DFT results

## NdYMg6 (P-43m, cubic)
BEEF-vdW results
volume: 26.3 Å³/atom

## Mg3HgBe4Te8 (P-4, tetragonal)
r²SCAN+rVV10 results
volume: 27.5 Å³/atom

## Ba2ZnTaO6 (Fm-3m, cubic)
r2SCAN results
formation energy: -2.73 eV/atom

## Th2NiPtSn2 (P-4m2, tetragonal)
r²SCAN+rVV10 results
net magnetic moment: 0.00 μB/atom

## ErMoO4Cl (001) (C2/m, monoclinic)
band alignment in G0W0 (on r²SCAN's bands) results
remark: 4f levels left out
ionisation energy by G0W0: 9.90 eV
electron affinity by G0W0 at the most stable face: 4.52 eV

## Cs3Li2SiAs3 (C2/m)
HSE06 results
calculated least direct gap: 1.99 eV
calculated band gap with spin-orbit coupling: 1.86 eV

## Cs11NaMg2Ge16 (P2_1, monoclinic)
r2SCAN results
density: 3.58 g/cm³
cohesive energy: 2.75 eV/atom

## bismuth telluride iodide (BiTeI) (P3m1, trigonal)
r²SCAN+D4 results
shear modulus: 11 GPa
Young's modulus: 27 GPa

## ZnReO3F3 (100) (Pmn2_1, orthorhombic)
r²SCAN+rVV10 results
semilocal ionisation energy: 8.82 eV
semilocal electron affinity: 5.25 eV

## orthorhombic tungsten hexafluoride
DD-RSH-CAM with spin-orbit coupling results
calculated band gap: 10.51 eV

## Hg3(BF4)2ClF3 (01-12) (R-3, rhombohedral)
HSE06, as a correction to r²SCAN+rVV10 results
remark: about 0.6 eV more on a face of like energy
ionisation energy by HSE06: 9.48 eV
electron affinity by HSE06 at the most stable face: 5.58 eV

## Ba4Mn3Hf(PO4)8 (C2/m, monoclinic)
r²SCAN+U results
density: 4.23 g/cm³
energy above competing phases: 8 meV/atom